| Crystal | Space group | System | Theory | Remark | Result |
|---|---|---|---|---|---|
| AsNbO4 | #7 | Cl_O center (site 3 of 4), sublattice concentration 1/16 | DFT (LDA) | - | M_tot per cell 0.999 μ_B; largest atomic spin magnetic moment 0.309 μ_B |
| In2Al4N3P3 | #156 | V_Al⁰ center (site 3 of 4), periodic cell with 48 atoms | hybrid DFT (HSE06) | doubtful | M_tot per cell 0.500 μ_B; largest atomic spin magnetic moment 0.062 μ_B |
| Sc5Cu5O13 | #1 | Zn_Cu center (site 5 of 5), sublattice concentration 1/10 | DFT (r2SCAN) | - | M_tot per cell 5 μ_B; largest atomic spin magnetic moment 0.621 μ_B |
| Mg2AgO6I | #146 | I_Mg⁰ center (site 1 of 2), periodic cell with 40 atoms | DFT (PBEsol) | - | M_tot per cell 1 μ_B; largest atomic spin magnetic moment 0.190 μ_B |
| LiGaMn2O6 | #146 | V_Li⁰ center, periodic cell with 40 atoms | DFT (r2SCAN) | - | M_tot per cell 23 μ_B; largest atomic spin magnetic moment 2.670 μ_B |
| orthorhombic magnesium germanium nitride | #33 | As_Mg center, 12.5% As substitution | DFT (PBEsol) | - | M_tot per cell 1 μ_B; largest atomic spin magnetic moment 0.232 μ_B |
| TiVO4 | Pmc21 | Bi substituting for V, 1 in 4 | SOGGA | - | M_tot per cell 2 μ_B; largest atomic spin magnetic moment 0.916 μ_B |
| InGa6AlN8 | #216 | Cu_i⁰ center, periodic cell with 32 atoms | DFT (LDA) | doubtful | M_tot per cell 0.000 μ_B; largest atomic spin magnetic moment 0.000 μ_B |
| In3Ga4P3As4 | #160 | V_In⁰ center (next to 4 P), periodic cell with 42 atoms | DFT (r2SCAN) | doubtful: the moment doesn't fit the electron count, so bands are partly filled on this k-mesh | M_tot per cell 2.111 μ_B; largest atomic spin magnetic moment 0.448 μ_B |
| NaLi2CrO4 | #121 | Mg_Na center, sublattice concentration 1/4 | AM05 | - | M_tot per cell 5 μ_B; largest atomic spin magnetic moment 1.317 μ_B |
| EuCuSb | P63/mmc | neutral Sb-on-Cu antisite, 24-atom cell | DFT (PBEsol) | - | M_tot per cell 55.91 μ_B; largest atomic spin magnetic moment 6.834 μ_B |
| Rb2PbTe2 | #72 | V_Rb⁰ center, periodic cell with 30 atoms | DD-PBE0 | - | M_tot per cell 1 μ_B; largest atomic spin magnetic moment 0.148 μ_B |
| Rb2AcLaS4 | #10 | As_S center (next to 2 Ac, 1 La and 3 Rb), sublattice concentration 1/16 | r²SCAN+D4 | - | M_tot per cell 1 μ_B; largest atomic spin magnetic moment 0.603 μ_B |
| Sc4Al3N7 | #12 | V_Al⁰ center (site 1 of 2), periodic cell with 42 atoms | HISS | doubtful | M_tot per cell 3 μ_B |
| CsLaSTe | #160 | V_Cs⁰ center, periodic cell with 28 atoms | hybrid DFT (HSE06) | doubtful | M_tot per cell 0.000 μ_B; largest atomic spin magnetic moment 0.000 μ_B |
| Sc2InAl3N6 | #25 | Hg_Al center (site 3 of 3), sublattice concentration 1/12 | DFT (PBEsol) | doubtful: the moment doesn't fit the electron count, so bands are partly filled on this k-mesh | M_tot per cell 0.787 μ_B; largest atomic spin magnetic moment 0.134 μ_B |
| CsCaP | #129 | P_i⁰ center, periodic cell with 48 atoms | DFT (PBEsol) | - | M_tot per cell 1 μ_B; largest atomic spin magnetic moment 0.168 μ_B |
| W3MoS2Se6 | #8 | Nb_W center (next to 6 Se), sublattice concentration 1/6 | r²SCAN+D3(BJ) | doubtful | M_tot per cell 0.161 μ_B; largest atomic spin magnetic moment 0.055 μ_B |
| Ga2Al5N7 | #44 | O_N center (site 2 of 4), 7.14% O substitution | DFT (PBEsol) | doubtful | M_tot per cell 0.490 μ_B; largest atomic spin magnetic moment 0.010 μ_B |
| Cd3Zn4S7 | Cm | neutral Zn vacancy (site 2 of 4), 28-atom cell | r²SCAN+D3(BJ) | doubtful: the moment doesn't fit the electron count, so bands are partly filled on this k-mesh | M_tot per cell 0.970 μ_B; largest atomic spin magnetic moment 0.213 μ_B |
| Ba3FeSn2O9 | #164 | V_Ba⁰ center (site 1 of 2), periodic cell with 30 atoms | HSE03 | - | M_tot per cell 6 μ_B; largest atomic spin magnetic moment 3.135 μ_B |
| indium germanate | #141 | Mo_In center, sublattice concentration 1/8 | DFT (r2SCAN) | - | M_tot per cell 3.003 μ_B; largest atomic spin magnetic moment 2.542 μ_B |
| chalcopyrite silver aluminium telluride | - | Hg_Ag center, sublattice concentration 1/8 | optB88-vdW | doubtful | M_tot per cell 0.399 μ_B; largest atomic spin magnetic moment 0.105 μ_B |
| LiH2N | - | Ni_Li center in a sheet, 25% Ni substitution | DFT (PBEsol) | - | M_tot per cell 1 μ_B; largest atomic spin magnetic moment 0.825 μ_B |
| RbNaS | #129 | Zn_Na center, sublattice concentration 1/8 | WC | doubtful | M_tot per cell 0.077 μ_B; largest atomic spin magnetic moment 0.009 μ_B |
| chalcopyrite copper aluminum sulfide | - | Pd_Al center, sublattice concentration 1/8 | DFT (r2SCAN) | doubtful | M_tot per cell 2.968 μ_B; largest atomic spin magnetic moment 0.837 μ_B |
| Sr3V2AsO7 | #8 | intermediate pair | DFT (PBEsol) | - | M_tot per cell 2 μ_B; largest atomic spin magnetic moment 0.532 μ_B |
| MgHfTi2O7 | #5 | Li_i⁰ center, periodic cell with 33 atoms | TASK | - | M_tot per cell 1 μ_B; largest atomic spin magnetic moment 0.450 μ_B |
| FeAsO4 | P-1 | Mn substituting for Fe, 1 in 10 | r²SCAN+rVV10 | - | M_tot per cell 1 μ_B; largest atomic spin magnetic moment 3.952 μ_B |
| Sn4GeSSe9 | #1 | S_i⁰ center, periodic cell with 30 atoms | HSE06+D3(BJ) | doubtful | M_tot per cell 0.497 μ_B; largest atomic spin magnetic moment 0.081 μ_B |
| CoTeBr | Cm | I substituting for Te, 1 in 12 | r²SCAN+rVV10 | - | M_tot per cell 5 μ_B; largest atomic spin magnetic moment 2.240 μ_B |
| Ba2CN2I2 | C2/m | neutral C-on-I antisite, 28-atom cell | r²SCAN+D4 | - | M_tot per cell 3 μ_B; largest atomic spin magnetic moment 2.398 μ_B |